DFT results

* NOF [P212121]: r2SCAN+D3(BJ) (remark: doubtful: it relaxed to a cell whose proportions differ from the given one's by over 8%) volume 14.0 Å³/atom
* GaMgLiO$_3$ [Imm2]: DFT (r2SCAN) crystallographic density D$_x$ 4.676 g/cm³, average nearest-neighbor distance 2.021 angstrom, cell parameter a 2.925 angstrom, cell length b 4.078 angstrom, c 8.870 angstrom, mean Ga-site bond distance (CN = 6) 2.016 angstrom
* ordered Sc$_{0.5}$In$_{0.5}$N [Pmmn]: DFT-PBEsol m$_e$* 0.83 m_e
* GaAl2As3 [I-4m2], at 1 GPa: DFT-PBEsol (remark: without LO-TO splitting) highest-frequency Γ mode without LO–TO splitting 388 cm⁻¹